According to transition-state theory with Eckart tunneling on PW6B95-D3(BJ)//ωB97X-D3(BJ), the gas-phase abstraction Ir(acac)3 + OH → Ir(CH3C(O)CHC(CH2)O)(acac)2 + H2O (acac: acetylacetonate) (remark: not checked against measurements) has a log10 of the high-pressure-limit rate constant (cm³ molecule⁻¹ s⁻¹) at 100 °C of -11.2, a log10 of the high-pressure-limit rate constant (cm³ molecule⁻¹ s⁻¹) at 200 °C of -11.6, a log10 of the high-pressure-limit rate constant (cm³ molecule⁻¹ s⁻¹) at 300 °C of -11.7 and a log10 of the high-pressure-limit rate constant (cm³ molecule⁻¹ s⁻¹) at 400 °C of -11.9.
According to transition-state theory with Eckart tunneling on PW6B95-D3(BJ)//ωB97X-D3(BJ), the homogeneous gas-phase protolytic reaction between WF6 and HBr producing WBrF5 and HF (remark: the same calculation in ωB97M-V missed its lab check on rates; part of the path wasn't followed, so the barrier may be higher) has a log10 of the high-pressure-limit rate constant (cm³ molecule⁻¹ s⁻¹) at 100 °C of -27.9, a log10 of the high-pressure-limit rate constant (cm³ molecule⁻¹ s⁻¹) at 200 °C of -24.7, a log10 of the high-pressure-limit rate constant (cm³ molecule⁻¹ s⁻¹) at 300 °C of -22.5 and a log10 of the high-pressure-limit rate constant (cm³ molecule⁻¹ s⁻¹) at 400 °C of -21.0.
According to transition-state theory with Eckart tunneling on PW6B95-D3(BJ)//ωB97X-D3(BJ), the gas-phase formation of Al(C2H5)3 and Zn(C2H5)Cl from Al(C2H5)2Cl and Zn(C2H5)2 via ligand exchange (remark: not checked against measurements; overstated, as the saddle lies below the reactants) has a log10 of the high-pressure-limit rate constant (cm³ molecule⁻¹ s⁻¹) at 100 °C of -13.8, a log10 of the high-pressure-limit rate constant (cm³ molecule⁻¹ s⁻¹) at 200 °C of -14.2, a log10 of the high-pressure-limit rate constant (cm³ molecule⁻¹ s⁻¹) at 300 °C of -14.4 and a log10 of the high-pressure-limit rate constant (cm³ molecule⁻¹ s⁻¹) at 400 °C of -14.6.
According to transition-state theory with Eckart tunneling on PW6B95-D3(BJ)//ωB97X-D3(BJ), the gas-phase silylation reaction Pt(CH3)2(cod) + SiH2Cl2 ⟶ Pt(SiHCl2)(CH3)(cod) + CH4 (cod: 1,5-cyclooctadiene) (remark: not checked against measurements) has a log10 of the high-pressure-limit rate constant (cm³ molecule⁻¹ s⁻¹) at 100 °C of -23.0, a log10 of the high-pressure-limit rate constant (cm³ molecule⁻¹ s⁻¹) at 200 °C of -21.5, a log10 of the high-pressure-limit rate constant (cm³ molecule⁻¹ s⁻¹) at 300 °C of -20.6 and a log10 of the high-pressure-limit rate constant (cm³ molecule⁻¹ s⁻¹) at 400 °C of -19.9.
According to transition-state theory with Eckart tunneling on PW6B95-D3(BJ)//ωB97X-D3(BJ), the homogeneous gas-phase protolytic reaction between WO2Cl2 and HBr producing WO2BrCl and HCl (remark: the same calculation in ωB97M-V missed its lab check on rates) has a log10 of the high-pressure-limit rate constant (cm³ molecule⁻¹ s⁻¹) at 100 °C of -21.0, a log10 of the high-pressure-limit rate constant (cm³ molecule⁻¹ s⁻¹) at 200 °C of -19.4, a log10 of the high-pressure-limit rate constant (cm³ molecule⁻¹ s⁻¹) at 300 °C of -18.3 and a log10 of the high-pressure-limit rate constant (cm³ molecule⁻¹ s⁻¹) at 400 °C of -17.5.
At the transition-state theory with Eckart tunneling on PBE0-D3(BJ)//ωB97X-D3(BJ) level, the gas-phase protolysis Co(EtCp)2 + HCl → Co(EtCp)Cl + EtCpH (EtCpH: 1-ethylcyclopentadiene) (remark: the same calculation in ωB97M-V missed its lab check on rates; part of the path wasn't followed, so the barrier may be higher; needs a change of spin, so may be far slower) shows a lg(k/cm³ molecule⁻¹ s⁻¹) for reaction on the quartet spin surface at 100 °C and p → ∞ of -18.4, a lg(k/cm³ molecule⁻¹ s⁻¹) for reaction on the quartet spin surface at 200 °C and p → ∞ of -17.2, a lg(k/cm³ molecule⁻¹ s⁻¹) for reaction on the quartet spin surface at 300 °C and p → ∞ of -16.4 and a lg(k/cm³ molecule⁻¹ s⁻¹) for reaction on the quartet spin surface at 400 °C and p → ∞ of -15.8.
According to transition-state theory with Eckart tunneling on PW6B95-D3(BJ)//ωB97X-D3(BJ), the gas-phase protolysis Ir(Me-amd)(CO)2 + HCl → IrCl(CO)2 + HMe-amd (HMe-amd: N,N'-dimethylacetamidine, Me-amd: N,N'-dimethylacetamidinate) (remark: the same calculation in ωB97M-V missed its lab check on rates; overstated, as the saddle lies below the reactants; the pair may be trapped as a complex) has a log10 of the high-pressure-limit rate constant (cm³ molecule⁻¹ s⁻¹) at 100 °C of -16.1, a log10 of the high-pressure-limit rate constant (cm³ molecule⁻¹ s⁻¹) at 200 °C of -15.0, a log10 of the high-pressure-limit rate constant (cm³ molecule⁻¹ s⁻¹) at 300 °C of -14.8 and a log10 of the high-pressure-limit rate constant (cm³ molecule⁻¹ s⁻¹) at 400 °C of -14.6.
At the transition-state theory with Eckart tunneling on PBE0-D3(BJ)//ωB97X-D3(BJ) level, the gas-phase reaction SiH2(CH3)(N(CH3)2) + SiH4 → SiH3N(CH3)2 + SiH3CH3 (remark: not checked against measurements) shows a log10 of the high-pressure-limit rate constant (cm³ molecule⁻¹ s⁻¹) at 100 °C of -48.7, a log10 of the high-pressure-limit rate constant (cm³ molecule⁻¹ s⁻¹) at 200 °C of -41.4, a log10 of the high-pressure-limit rate constant (cm³ molecule⁻¹ s⁻¹) at 300 °C of -36.6 and a log10 of the high-pressure-limit rate constant (cm³ molecule⁻¹ s⁻¹) at 400 °C of -33.2.
At the transition-state theory with Eckart tunneling on PW6B95-D3(BJ)//ωB97X-D3(BJ) level, the abstraction reaction Nb(CH3)3Cl2 + OH → Nb(CH2)(CH3)2Cl2 + H2O in the gas phase (remark: not checked against measurements) shows a log10 of the high-pressure-limit rate constant (cm³ molecule⁻¹ s⁻¹) at 100 °C of -10.8, a log10 of the high-pressure-limit rate constant (cm³ molecule⁻¹ s⁻¹) at 200 °C of -11.1, a log10 of the high-pressure-limit rate constant (cm³ molecule⁻¹ s⁻¹) at 300 °C of -11.2 and a log10 of the high-pressure-limit rate constant (cm³ molecule⁻¹ s⁻¹) at 400 °C of -11.3.
According to transition-state theory with Eckart tunneling on ωB97M-V//ωB97X-D3(BJ), the abstraction reaction Ga(C2H5)3 + NH2 → Ga(CH3CH)(C2H5)2 + NH3 in the gas phase (remark: overstated, as the saddle lies below the reactants) has a log10 of the high-pressure-limit rate constant (cm³ molecule⁻¹ s⁻¹) at 100 °C of -12.4, a log10 of the high-pressure-limit rate constant (cm³ molecule⁻¹ s⁻¹) at 200 °C of -12.5, a log10 of the high-pressure-limit rate constant (cm³ molecule⁻¹ s⁻¹) at 300 °C of -12.6 and a log10 of the high-pressure-limit rate constant (cm³ molecule⁻¹ s⁻¹) at 400 °C of -12.6.
At the transition-state theory with Eckart tunneling on PW6B95-D3(BJ)//ωB97X-D3(BJ) level, the gas-phase ligand exchange Rh(acac)(cod) + SiCl4 → Rh(cod)Cl + SiCl3OC(CH3)(CHC(CH3)(O)) (acac: acetylacetonate, cod: 1,5-cyclooctadiene) (remark: not checked against measurements) shows a log10 of the high-pressure-limit rate constant (cm³ molecule⁻¹ s⁻¹) at 100 °C of -21.8, a log10 of the high-pressure-limit rate constant (cm³ molecule⁻¹ s⁻¹) at 200 °C of -20.5, a log10 of the high-pressure-limit rate constant (cm³ molecule⁻¹ s⁻¹) at 300 °C of -19.7 and a log10 of the high-pressure-limit rate constant (cm³ molecule⁻¹ s⁻¹) at 400 °C of -19.1.
According to transition-state theory with Eckart tunneling on r2SCAN-D4//ωB97X-D3(BJ), the gas-phase protolysis Ta((CH3)3CN)(N(CH3)2)3 + N2H4 → Ta((CH3)3CN)(N(CH3)2)2(NH2NH) + HN(CH3)2 (remark: the same calculation in ωB97M-V missed its lab check on rates) has a log10 of the high-pressure-limit rate constant (cm³ molecule⁻¹ s⁻¹) at 100 °C of -15.8, a log10 of the high-pressure-limit rate constant (cm³ molecule⁻¹ s⁻¹) at 200 °C of -15.7, a log10 of the high-pressure-limit rate constant (cm³ molecule⁻¹ s⁻¹) at 300 °C of -15.6 and a log10 of the high-pressure-limit rate constant (cm³ molecule⁻¹ s⁻¹) at 400 °C of -15.4.
At the transition-state theory with Eckart tunneling on PBE0-D3(BJ)//ωB97X-D3(BJ) level, the protonolysis reaction RuCl4 + CH3CH(CH3)OH → Ru(CH3CH(CH3)O)Cl3 + HCl in the gas phase (remark: the same calculation in ωB97M-V missed its lab check on rates; a ground state's spin is unsure) shows a log10 of the high-pressure-limit rate constant (cm³ molecule⁻¹ s⁻¹) at 100 °C of -15.4, a log10 of the high-pressure-limit rate constant (cm³ molecule⁻¹ s⁻¹) at 200 °C of -15.3, a log10 of the high-pressure-limit rate constant (cm³ molecule⁻¹ s⁻¹) at 300 °C of -15.2 and a log10 of the high-pressure-limit rate constant (cm³ molecule⁻¹ s⁻¹) at 400 °C of -15.1.
According to transition-state theory with Eckart tunneling on ωB97M-V//ωB97X-D3(BJ), the gas-phase reaction between OsO4 and HBr yielding the addition product OsO3(OH)Br (remark: not checked against measurements; may be far slower at low pressure) has a log10 of the high-pressure-limit rate constant (cm³ molecule⁻¹ s⁻¹) at 100 °C of -24.8, a log10 of the high-pressure-limit rate constant (cm³ molecule⁻¹ s⁻¹) at 200 °C of -22.2, a log10 of the high-pressure-limit rate constant (cm³ molecule⁻¹ s⁻¹) at 300 °C of -20.5 and a log10 of the high-pressure-limit rate constant (cm³ molecule⁻¹ s⁻¹) at 400 °C of -19.2.
At the transition-state theory with Eckart tunneling on r2SCAN-D4//ωB97X-D3(BJ) level, the gas-phase protolysis SiBr4 + HN(CH3)2 → SiBr3N(CH3)2 + HBr (remark: the same calculation in ωB97M-V missed its lab check on rates) shows a log10 of the high-pressure-limit rate constant (cm³ molecule⁻¹ s⁻¹) at 100 °C of -17.2, a log10 of the high-pressure-limit rate constant (cm³ molecule⁻¹ s⁻¹) at 200 °C of -16.7, a log10 of the high-pressure-limit rate constant (cm³ molecule⁻¹ s⁻¹) at 300 °C of -16.4 and a log10 of the high-pressure-limit rate constant (cm³ molecule⁻¹ s⁻¹) at 400 °C of -16.1.
According to transition-state theory with Eckart tunneling on ωB97M-V//ωB97X-D3(BJ), the homogeneous gas-phase protolytic reaction between SnCl4 and CH3SH producing Sn(CH3S)Cl3 and HCl (remark: this method missed its lab check on rates) has a log10 of the high-pressure-limit rate constant (cm³ molecule⁻¹ s⁻¹) at 100 °C of -22.0, a log10 of the high-pressure-limit rate constant (cm³ molecule⁻¹ s⁻¹) at 200 °C of -20.3, a log10 of the high-pressure-limit rate constant (cm³ molecule⁻¹ s⁻¹) at 300 °C of -19.2 and a log10 of the high-pressure-limit rate constant (cm³ molecule⁻¹ s⁻¹) at 400 °C of -18.3.